- ZnSiPAs [Cc]: PBEsol+D3(BJ) calculated energy gap 1.11 eV
- wurtzite aluminium nitride [#186], +0.5% uniaxial strain along [0001]: HSE06 calculated energy gap 5.63 eV [experiment: unstrained AlN (hexagonal, P63mc): band gap = 6.28 eV (0 K)]